DFT results

DFT-PBEsol run on trigonal barium calcium sulfide (BaCa2S3) (P-3m1) finished: single-crystal elastic constant C13 = 37.49 GPa, single-crystal elastic constant C33 = 95.20 GPa, single-crystal elastic constant C44 = 43.36 GPa, ν_H = 0.243, isotropic aggregate V_P = 5.409 km s⁻¹, polycrystalline shear wave velocity = 3.152 km s⁻¹
DFT-HSE06 run on rhombohedral titanium gallium carbide (Ti2GaC) (R3m) finished: single-crystal elastic constant C13 = 60.74 GPa, single-crystal elastic constant C33 = 307.0 GPa, single-crystal elastic constant C44 = 105.9 GPa, ν_H = 0.186, isotropic aggregate V_P = 7.621 km s⁻¹, polycrystalline shear wave velocity = 4.732 km s⁻¹
DFT-PBEsol run on tetragonal Mo-Pt compound MoPt (P4/mmm) finished: single-crystal elastic constant C13 = 208.6 GPa, single-crystal elastic constant C33 = 496.8 GPa, single-crystal elastic constant C44 = 205.2 GPa, ν_H = 0.278, isotropic aggregate V_P = 5.639 km s⁻¹, polycrystalline shear wave velocity = 3.128 km s⁻¹
DFT-PBEsol run on rhombohedral lithium silver bromide (Li4AgBr5) (R3m) finished: single-crystal elastic constant C13 = 16.93 GPa, single-crystal elastic constant C33 = 34.21 GPa, single-crystal elastic constant C44 = 5.05 GPa, ν_H = 0.386, isotropic aggregate V_P = 2.888 km s⁻¹, polycrystalline shear wave velocity = 1.244 km s⁻¹
DFT (LDA) run on rhombohedral lithium copper chloride (Li3CuCl4) (R3m) finished: single-crystal elastic constant C13 = 30.11 GPa, single-crystal elastic constant C33 = 51.80 GPa, single-crystal elastic constant C44 = 5.42 GPa, ν_H = 0.415, isotropic aggregate V_P = 4.420 km s⁻¹, polycrystalline shear wave velocity = 1.687 km s⁻¹
HISS+SOC run on Cs2Ca2SbBi (P4mm) finished: single-crystal elastic constant C13 = 11.39 GPa, single-crystal elastic constant C33 = 26.24 GPa, single-crystal elastic constant C44 = 5.95 GPa, ν_H = 0.269, isotropic aggregate V_P = 2.669 km s⁻¹, polycrystalline shear wave velocity = 1.501 km s⁻¹
DFT-PBEsol run on tetragonal Sr3Lu2Ag2O5Se2 (I4/mmm) finished: single-crystal elastic constant C13 = 52.62 GPa, single-crystal elastic constant C33 = 111.6 GPa, single-crystal elastic constant C44 = 34.26 GPa, ν_H = 0.314, isotropic aggregate V_P = 4.356 km s⁻¹, polycrystalline shear wave velocity = 2.270 km s⁻¹
DFT-PBEsol run on LiYTe2 (I41/amd) finished: single-crystal elastic constant C13 = 14.62 GPa, single-crystal elastic constant C33 = 64.39 GPa, single-crystal elastic constant C44 = 18.44 GPa, ν_H = 0.247, isotropic aggregate V_P = 3.764 km s⁻¹, polycrystalline shear wave velocity = 2.182 km s⁻¹
DFT-PBEsol run on rhombohedral calcium lanthanum tantalum oxide (Ca2LaTaO6) (R-3) finished: single-crystal elastic constant C13 = 74.49 GPa, single-crystal elastic constant C33 = 193.1 GPa, single-crystal elastic constant C44 = 58.68 GPa, ν_H = 0.295, isotropic aggregate V_P = 6.120 km s⁻¹, polycrystalline shear wave velocity = 3.301 km s⁻¹
DFT-PBEsol run on anti-CdI2-type Ti2O (P-3m1) finished: single-crystal elastic constant C13 = 128.7 GPa, single-crystal elastic constant C33 = 366.9 GPa, single-crystal elastic constant C44 = 111.5 GPa, ν_H = 0.261, isotropic aggregate V_P = 8.165 km s⁻¹, polycrystalline shear wave velocity = 4.644 km s⁻¹
DFT-PBEsol run on tetragonal LiCa2PO (P4/mmm) finished: single-crystal elastic constant C13 = 29.61 GPa, single-crystal elastic constant C33 = 130.2 GPa, single-crystal elastic constant C44 = 53.48 GPa, ν_H = 0.185, isotropic aggregate V_P = 7.466 km s⁻¹, polycrystalline shear wave velocity = 4.640 km s⁻¹
DFT-PBEsol run on BeZn3S4 (I-42m) finished: single-crystal elastic constant C13 = 65.87 GPa, single-crystal elastic constant C33 = 116.8 GPa, single-crystal elastic constant C44 = 54.78 GPa, ν_H = 0.290, isotropic aggregate V_P = 5.946 km s⁻¹, polycrystalline shear wave velocity = 3.235 km s⁻¹
DFT-PBEsol run on LuGaCO (R-3m) finished: single-crystal elastic constant C13 = 98.03 GPa, single-crystal elastic constant C33 = 272.6 GPa, single-crystal elastic constant C44 = 89.81 GPa, ν_H = 0.239, isotropic aggregate V_P = 5.880 km s⁻¹, polycrystalline shear wave velocity = 3.443 km s⁻¹
DFT-PBEsol run on monoclinic Ir-Cu-Ni compound Ir2Cu2Ni (C2/m) (remark: doubtful: it relaxed to a cell whose proportions differ from the given one's by over 8%) finished: single-crystal elastic constant C13 = 144.3 GPa, single-crystal elastic constant C33 = 399.2 GPa, single-crystal elastic constant C44 = 92.39 GPa, largest atomic spin magnetic moment = 0.156 μ_B, ν_H = 0.296, isotropic aggregate V_P = 5.206 km s⁻¹
DFT-PBEsol run on rhombohedral ZnAlPS (R3m) finished: single-crystal elastic constant C13 = 45.62 GPa, single-crystal elastic constant C33 = 155.6 GPa, single-crystal elastic constant C44 = 35.65 GPa, ν_H = 0.287, isotropic aggregate V_P = 6.448 km s⁻¹, polycrystalline shear wave velocity = 3.527 km s⁻¹
DFT-PBEsol run on tetragonal aluminum phosphide (I4mm) finished: single-crystal elastic constant C13 = 51.46 GPa, single-crystal elastic constant C33 = 91.40 GPa, single-crystal elastic constant C44 = 44.51 GPa, ν_H = 0.299, isotropic aggregate V_P = 7.132 km s⁻¹, polycrystalline shear wave velocity = 3.817 km s⁻¹